With r2SCAN+D3(BJ), we obtain for a nanosheet of Mo3Ti2S10 (Cm) (2 monolayers) a mean nearest-neighbour (NN) spacing of 2.400 angstrom, a z_max − z_min of the atomic positions of 9.076 angstrom and an average layer spacing d_avg of 6.004 angstrom.